DFT results

When Mg2Zn5S7 (R3m) is calculated with PET-OMAD-S (machine-learned potential), the formation energy is -1.0 eV per atom.
We ran SCAN+rVV10 on monoclinic Cs2PdHg2Cl8 (No. 12) (remark: doubtful: it includes the strain energy of another functional's geometry) and found that its formation energy is -1.3 eV per atom.
We ran DFT (LDA) on trigonal GeSeTe (No. 156) (remark: doubtful: it includes the strain energy of another functional's geometry) and found that its formation energy is 0.0 eV per atom.
When tetragonal CsLi2AsO4 (No. 121) is calculated with MACE-MPA-0+D3(BJ) (machine-learned potential), the formation energy is -1.9 eV per atom.